DFT results

According to PBEsol ΔSCF on HSE06 geometries, an Al atom (bonded to 3 N at 1.87 to 1.90 Å; 1.9 Å from the defect's centre; 6.2 Å into the Al0.25Ga0.75N from the interface at the N face (000-1) of GaN) at an N vacancy (charge 0; spin moment 1 μB; 6.1 Å into the Al0.25Ga0.75N from the interface at the Ga face (0001) of GaN) in a stack of pseudomorphic Al$_{0.25}$Ga$_{0.75}$N/GaN(0001) (remark: atoms' shifts narrowly missed their lab check; one small model of the interface; the alloy is an ordered stand-in; the frozen core made Al's shifts 12% off in test molecules) has an Al 2p core-level shift in the initial-state approximation, with respect to the same atom in the absence of the defect of 0.63 eV.